## Ge at the Mo(110)/TiN(111) coincidence interface with Ti-terminated TiN, most stable site, one solute atom per 0.98 nm², matched at 14:13 surface cells, rotated by 0.8°, TiN strained by 0.2% and -2.7%
r²SCAN results
remark: an idealized interface, with no sites tried inside the TiN
shortest Ge-Ti distance from the solute: 2.70 Å
shortest Ge-Mo distance from the solute: 2.71 Å
Ge solute charge from Bader analysis: -0.90 e
local magnetic moment of the Ge solute from Hirshfeld analysis: 0.00 μ_B
Voronoi cell volume of the Ge solute: 16.3 Å3